| compound | case | theory | remark | result |
|---|---|---|---|---|
| a-InGaZnO (In:Ga:Zn = 1:3:6) | Zn atom (bonded to 4 O at 1.87 to 1.99 Å), no defects, quench #8 | LAK on r²SCAN geometries | such values missed their lab check; a learned potential made the glass; the sign means little, as η is near 1 | ⁶⁷Zn NMR quadrupolar coupling parameter C_Q 21.3 MHz |
| amorphous In-Zn-O with In:Zn = 1:2 | Zn atom (bonded to 4 O; 3.54 Å from the defect) at interstitial H (charge +1; as a hydroxyl; nearest metals Zn at 2.4 Å, Zn at 2.4 Å, Zn at 2.5 Å, Zn at 2.6 Å and In at 2.8 Å) | r2SCAN | such values missed their lab check; a learned potential made the glass | ⁶⁷Zn NMR quadrupolar coupling parameter C_Q 25.1 MHz; EFG asymmetry parameter η 0.46 |
| amorphous Ga-Zn-O with Ga:Zn = 1:5 | Zn atom (bonded to 4 O; 2.67 Å from the defect) at interstitial H (charge +1; as a hydroxyl; nearest metals Zn at 2.5 Å, Ga at 2.5 Å, Zn at 2.5 Å, Zn at 2.6 Å and Zn at 2.7 Å) | HSE06 on r²SCAN geometries | such values missed their lab check; a learned potential made the glass | ⁶⁷Zn NMR quadrupolar coupling parameter C_Q 32.6 MHz |
| amorphous In-Ga-Zn oxide (In:Ga:Zn = 2:1:3) | Zn atom (bonded to 4 O; to 5 O without the defect; 2.04 Å from the defect) at an O vacancy (charge 0; the missing O was bonded to 1 In and 3 Zn; nearest metals In at 1.4 Å, Zn at 1.9 Å, Zn at 2.0 Å, Zn at 2.2 Å and Zn at 3.2 Å) | r2SCAN | such values missed their lab check; a learned potential made the glass | ⁶⁷Zn NMR quadrupolar coupling parameter C_Q 22.7 MHz; EFG asymmetry parameter η 0.13 |
| amorphous Ga-Zn-O with Ga:Zn = 1:2 | Zn atom (bonded to 4 O and 1 H; to 4 O without the defect; 1.90 Å from the defect) at interstitial H (charge -1; as H on metal; nearest metals Zn at 1.7 Å, Zn at 1.8 Å, Zn at 1.9 Å, Zn at 2.6 Å and Zn at 3.3 Å) | HSE06 on r²SCAN geometries | such values missed their lab check; a learned potential made the glass; usually not the lowest form at this charge | ⁶⁷Zn NMR quadrupolar coupling parameter C_Q 14.7 MHz |
| a-InGaZnO (In:Ga:Zn = 1:1:4) | Zn atom (bonded to 4 O; 3.98 Å from the defect) at an O vacancy (charge 0; the missing O was bonded to 4 Zn; nearest metals Zn at 1.6 Å, Zn at 1.9 Å, Zn at 1.9 Å, Zn at 3.0 Å and In at 3.6 Å) | LAK on r²SCAN geometries | such values missed their lab check; a learned potential made the glass | ⁶⁷Zn NMR quadrupolar coupling parameter C_Q 22.4 MHz |
| amorphous Ga-Zn-O with Ga:Zn = 1:1 | Zn atom (bonded to 4 O; 3.49 Å from the defect) at an O vacancy holding one H (charge +1; as H on metal; the missing O was bonded to 2 Ga and 1 Zn; nearest metals Ga at 1.6 Å, Ga at 2.0 Å, Zn at 2.5 Å, Zn at 3.1 Å and Zn at 3.3 Å) | HSE06 on r²SCAN geometries | such values missed their lab check; a learned potential made the glass; the sign means little, as η is near 1 | ⁶⁷Zn NMR quadrupolar coupling parameter C_Q -19.1 MHz |
| amorphous In-Ga-Zn oxide (In:Ga:Zn = 2:1:2) | Zn atom (bonded to 4 O; 2.36 Å from the defect) at interstitial H (charge -1; as a hydroxyl; nearest metals Ga at 2.3 Å, Zn at 2.4 Å, In at 2.9 Å, Zn at 3.1 Å and In at 3.3 Å) | r2SCAN | such values missed their lab check; a learned potential made the glass; the structure isn't a minimum in HSE06; metals trap two of the electrons, and in HSE06 such forms are almost never as stable as charge +1; includes a lasting rearrangement of the glass; the sign means little, as η is near 1 | ⁶⁷Zn NMR quadrupolar coupling parameter C_Q -10.0 MHz; EFG asymmetry parameter η 0.94 |
| amorphous Ga-Zn oxide (Ga:Zn = 2:1) | Zn atom (bonded to 6 O; 3.59 Å from the defect) at interstitial H (charge -1; as a hydroxyl; nearest metals Ga at 2.4 Å, Ga at 2.6 Å, Ga at 2.8 Å, Ga at 2.9 Å and Ga at 3.1 Å) | r2SCAN | such values missed their lab check; a learned potential made the glass; metals trap two of the electrons | ⁶⁷Zn NMR quadrupolar coupling parameter C_Q -14.5 MHz; EFG asymmetry parameter η 0.76 |
| amorphous In-Zn oxide (In:Zn = 1:3) | Zn atom (bonded to 4 O at 1.94 to 2.05 Å) (the higher in coupling of 2 such), defect-free, quenched sample 5 | r²SCAN with semicore states | such values missed their lab check; a learned potential made the glass | ⁶⁷Zn NMR quadrupolar coupling parameter C_Q 16.1 MHz |
| amorphous In-Zn oxide (In:Zn = 1:5) | Zn atom (bonded to 4 O at 1.94 to 2.04 Å), defect-free, quenched sample 4 | r²SCAN with semicore states | such values missed their lab check; a learned potential made the glass | ⁶⁷Zn NMR quadrupolar coupling parameter C_Q -8.5 MHz |
| amorphous In-Ga-Zn oxide (In:Ga:Zn = 1:1:2) | Zn atom (bonded to 5 O at 1.92 to 2.33 Å), defect-free, quenched sample 8 | LAK on r²SCAN geometries | such values missed their lab check; a learned potential made the glass | ⁶⁷Zn NMR quadrupolar coupling parameter C_Q 23.3 MHz |
| amorphous In-Ga-Zn oxide (In:Ga:Zn = 2:3:1) | Zn atom (neighbours O at 2.02, 2.06, 2.08 and 2.18 Å; H at 1.69 Å; nearest metal In at 3.21 Å; 1.69 Å from the defect) at an O vacancy holding one H (charge -1; as H on metal; the missing O was bonded to 1 In, 1 Ga and 1 Zn; nearest metals In at 1.8 Å, Zn at 2.1 Å, Ga at 2.3 Å, In at 3.2 Å and In at 3.3 Å) | r2SCAN | such values missed their lab check; a learned potential made the glass; it may ionize in a larger cell; metals trap two of the electrons, and in HSE06 such forms are almost never as stable as charge +1; includes a lasting rearrangement of the glass; the sign means little, as η is near 1 | ⁶⁷Zn NMR quadrupolar coupling parameter C_Q 17.4 MHz; EFG asymmetry parameter η 0.97 |
| amorphous In-Zn-O with In:Zn = 2:1 | Zn atom (bonded to 4 O; 3.00 Å from the defect) at an O vacancy holding one H (charge -1; as H on metal; the missing O was bonded to 3 In; nearest metals In at 1.9 Å, In at 2.0 Å, In at 2.7 Å, Zn at 3.0 Å and Zn at 3.1 Å) | r2SCAN | such values missed their lab check; a learned potential made the glass; it may ionize in a larger cell; metals trap two of the electrons, and in HSE06 such forms are almost never as stable as charge +1 | ⁶⁷Zn NMR quadrupolar coupling parameter C_Q -17.4 MHz; EFG asymmetry parameter η 0.66 |
| a-InGaZnO (In:Ga:Zn = 3:2:1) | Zn atom (bonded to 5 O; 3.68 Å from the defect) at interstitial H (charge -1; as a hydroxyl; nearest metals Ga at 2.5 Å, In at 2.7 Å, In at 2.9 Å, In at 2.9 Å and In at 3.0 Å) | LAK on r²SCAN geometries | such values missed their lab check; a learned potential made the glass; it may ionize in a larger cell; metals trap two of the electrons, and in HSE06 such forms are almost never as stable as charge +1; includes a lasting rearrangement of the glass; the sign means little, as η is near 1 | ⁶⁷Zn NMR quadrupolar coupling parameter C_Q 10.5 MHz |
| a-InGaZnO (In:Ga:Zn = 5:1:6) | Zn atom (bonded to 4 O at 1.97 to 2.02 Å), no defects, quench #6 | LAK on r²SCAN geometries | such values missed their lab check; a learned potential made the glass | ⁶⁷Zn NMR quadrupolar coupling parameter C_Q 30.0 MHz |